Calculated properties

crystal, case, functional, remark, result
bare m-HfO2(-111) surface, "one impact of a neutral 25 eV C atom, normal incidence, impact line 0.80 Å from an O atom 1.2 Å below the top and 1.59 Å from a Hf atom 1.2 Å below the top, slab at 0 K", RPBE on r²SCAN geometries, "not checked against measurements; one trajectory, not a mean", "irreversible energy change: relaxed slab with the C and all ejecta at rest, over the untouched slab and the free projectile -3.13 eV"
single iron adatom on the bare NiSi(010) surface indexed in the Pnma setting with b as the smallest lattice parameter, -, RPBE, "the same calculation in r2SCAN+rVV10 missed its lab check on metal adatoms; probably depends on the cell's size; functionals disagree on its spin; the thin slab distorts; the surface is metastable, as it has a lower form", "E_ads (vs. isolated atom, negative = bound) -4.229 eV"
gaseous Zr(NH2)2(NMe2), name: diamido(dimethylamido)zirconium, G0W0@ωB97X-D3(BJ)//ωB97X-D3(BJ), not checked against measurements, "ionisation energy of occupied level 7, counted from the highest, degenerate levels grouped 12.7 eV; ionisation energy of occupied level 8, counted from the highest, degenerate levels grouped 13.1 eV; ionisation energy of occupied level 9, counted from the highest, degenerate levels grouped 13.9 eV; ionisation energy of occupied level 10, counted from the highest, degenerate levels grouped 15.1 eV; ionisation energy of occupied level 11, counted from the highest, degenerate levels grouped 15.4 eV; ionisation energy of occupied level 12, counted from the highest, degenerate levels grouped 15.7 eV"
"interstitial Rh atom in amorphous hydrogenated silicon carbonitride, a-SiCN:H, containing 21 at.% H", "charge state q = +3, lowest-energy site per supercell, averaged over supercells", r²SCAN, this method missed its lab check; the glass is a bond-switching model; the guest binds to a flaw of the glass in some cells, minimum interatomic distance to Rh 1.84 Å
bare m-ZrO2(-111) surface, "Mg atom (bonded to 3 C, and to 3 O of the surface) of intact adsorbed MgCp2, adsorbed at an areal density of 0.75/nm²", r²SCAN on r²SCAN+rVV10 geometries, "partly dissociated, with a bond stretched by over 18%", "net Bader charge of the magnesium atom in the ground state 1.65 e; atoms-in-molecules (AIM) charge on Mg with the core vacancy present and its charge counted 2.11 e; ΔN_Bader of the adsorbate (core-hole state minus ground state, overestimates charge transfer) 0.25"
amorphous Ga-Zn mixed oxide with a molar Ga-to-Zn ratio of 1:2, "Zn atom (bonded to 4 O at 1.90 to 2.06 Å), defect-free, melt-quenched sample 6", LAK on r²SCAN geometries, such values missed their lab check; a learned potential made the glass, nuclear quadrupole coupling constant C_Q of ⁶⁷Zn 20.1 MHz
I* on Ir(111) with 7.8 pre-adsorbed CO* per nm², surface cell area 1.03 nm², r²SCAN+rVV10//rev-vdW-DF2, "the same calculation in rev-vdW-DF2 missed its lab check on clean surfaces; the layer rearranges into a higher form than its reference, and a lower one may exist", adsorption energy E_ads (negative = bound) -2.95 eV; weakening of adsorption relative to the clean surface (positive if weaker) 0.40 eV
adsorbed CH2CH(CH2)O on Rh(100), -, rev-vdW-DF2, -, smallest bond length between C of the adsorbate and Rh of the surface 2.08 Å; smallest bond length between O of the adsorbate and Rh of the surface 2.08 Å; longest C–H bond in the adsorbed species 1.11 Å; length of the C–C bond in the adsorbed state 1.52 Å; d(C–O) in the adsorbate 1.46 Å